Simulation summary

At the r2SCAN+rVV10 level, SiMe3F adsorbed on hydroxylated α-Al2O3(0001), with 15.3 bridging OH per nm² (coverage 0.73 per nm², intact) shows a deformation energy of the surface of 0.04 eV, a deformation energy of the adsorbate of 0.02 eV, an interaction energy of the deformed adsorbate and surface of -0.58 eV and a nonlocal dispersion term of the adsorption energy of -0.27 eV. According to LAK on r2SCAN geometries, an In atom (bonded to 5 O; 3.90 Å from the defect) at an O vacancy (charge +2; the missing O was bonded to 1 In, 1 Ga and 2 Zn; nearest metals Zn at 2.2 Å, Zn at 2.4 Å, In at 2.4 Å, Ga at 3.0 Å and In at 3.6 Å) in amorphous InGaZnO₄ (remark: such values missed their lab check, which had only other elements; a learned potential made the glass; includes a lasting rearrangement of the glass) has a quadrupole coupling C_Q of ¹¹⁵In of -153 MHz. At the ωB97X-D3(BJ) level, gaseous Si(NMe2)(OMe)⁺ (doublet, cation of: (dimethylamido)(methoxo)silicon) shows a Si-N distance of 1.644 Å, a Si-O distance of 1.575 Å and a N-Si-O angle of 119 degrees. At the r2SCAN+rVV10 level, a C atom (in C2H5; bonded to 3 H and C) of reacted C2H4 (turned into C2H5 (with H from the slab, on Si)) on Si(100)-(2×1), with one H on each dimer atom (coverage 0.85 per nm²) (remark: other products may be lower) shows a bond length C-H of 1.09 Å, a bond length C-C of 1.52 Å and a height above the adsorbate-free surface's top heavy atom of 1.9 Å. At the ωB97M-V/SMD//B3LYP-D4 level, the Si(OSiH₃)₃-NHSiH₃ + HF₂⁻ reaction in water (Si–N cleavage, silicon oxynitride cluster model) (3 further explicit waters, etchant at 1 mol/L, associative path) (remark: this method missed its lab check; ωB97M-V's Si-N barriers are far below those from measured etch rates) shows a Gibbs energy barrier at 25 °C (largest rise from the reactants or any minimum reached first) of 45.3 kJ/mol, a log10 of the Eyring rate per bond in s⁻¹ (25 °C, 1 mol/L of etchant) of 4.9 and a log10 of the second-order Eyring rate constant per bond in L mol⁻¹ s⁻¹ (25 °C, dilute limit) of 4.9. At the LAK + Boltzmann transport with a constant mean free path level, LuNiGa2 in Cmcm (r2SCAN structure, axes a < c < b) (remark: not checked against measurements) shows a transverse orbital magnetoresistance Δρ/ρ (averaged over three axes, with field times mean free path at 100 T nm) of 1.4 %, a transverse orbital magnetoresistance Δρ/ρ (averaged over three axes, with field times mean free path at 1000 T nm) of 27 %, a longitudinal orbital magnetoresistance Δρ/ρ (averaged over three axes, with field times mean free path at 100 T nm) of 0.35 % and a longitudinal orbital magnetoresistance Δρ/ρ (averaged over three axes, with field times mean free path at 1000 T nm) of 8.4 %. According to r2SCAN+rVV10//rev-vdW-DF2, AlH₂Br/Mo(110) (remark: the same calculation in rev-vdW-DF2 missed its lab check on binding energies; some starts fell apart, so it may be short-lived) has a harmonic free energy of adsorption at 10 Pa (200 °C) of -2.21 eV, a harmonic free energy of adsorption at 10 Pa (300 °C) of -1.95 eV and a harmonic free energy of adsorption at 10 Pa (400 °C) of -1.70 eV. At the scalar-relativistic r2SCAN level, an isolated system of one neutral palladium atom and one neutral silver atom (lowest electronic state found, spin-unrestricted) shows an expectation value of S² (2.4 Å apart) of 0.75.